First-principles data

compound, space group, system, method, remark, ⁹¹Zr anisotropic hyperfine coupling constant b (A∥ = a + 2b) [MHz]
monoclinic zirconium dioxide, -, "pair made of scandium replacing zirconium and carbon replacing oxygen (Sc_Zr–C_O), charge 0, spin 1/2, on the O site with 3 Zr at a mean 2.09 Å, about C1 symmetry, nucleus: Zr with 6 O at 2.11 to 2.29 Å and 1 C at 2.22 Å, 2.22 Å from the atom with the most spin", DD-PBE0 on HSE06 geometries, this charge is never the stable one; the isotropic part lacks core polarization, -3.65
ordered Hf0.5Zr0.5O2, No. 7, "rhodium replacing hafnium (Rh_Hf), polar orthorhombic phase, Hf and Zr in alternate (001) planes, charge +1, spin 1, about C1 symmetry, nucleus: Zr with 7 O at 2.03 to 2.33 Å, 3.4 Å from the atom with the most spin", DFT-HSE06, hardly checked against measurements for such a metal; the isotropic part lacks core polarization, -0.66